Computed values

Crystal; Symmetry; Case; Theory; Remark; Result
Sc4ZrRh5; P4/mmm; -; optB88-vdW; doubtful; electronic density of states near the Fermi level (within about 0.2 eV) 0.501 states/eV per atom
MnBiO4; I4_1/amd; (110)-oriented surface, slab thickness = 10.2 Å; r2SCAN+rVV10; -; magnetic moment per atom 0.33 μB/atom
Sc3Ir2Ga4; C2/m; (001)-oriented surface, slab thickness = 13.9 Å; DFT (PBEsol); -; theoretical band gap 0.00 eV
ordered Hf0.5Zr0.5NbSi; I4mm; (100)-oriented surface, slab thickness = 7.6 Å; rev-vdW-DF2; -; work function φ 4.19 eV
Ti5Pt3; Cmmm; -; MACE-MPA-0 (machine-learned potential); -; elastic-constant Debye temperature TD 227.1 K
MoO2; Fm-3m; -; DFT (LDA); doubtful: the moment doesn't fit the electron count, so bands are partly filled on this k-mesh; largest local spin magnetic moment μ_spin 1.214 Bohr magnetons
AgF3; Pnma; -; DFT (PBEsol); -; "unit-cell edge length a 5.717 Å; b-axis lattice constant 8.003 Å; c 5.649 Å; D_calc 4.237 g/cm^3; average nearest-neighbor distance 2.031 Å; minimum atomic pair distance r_min 2.031 Å"
LiLa2FeO6; R-3; Re substituting for Fe, 1 in 4; TASK; not the ground state; "total spin moment ms of the cell 7 Bohr magnetons; largest local spin magnetic moment μ_spin 2.310 Bohr magnetons"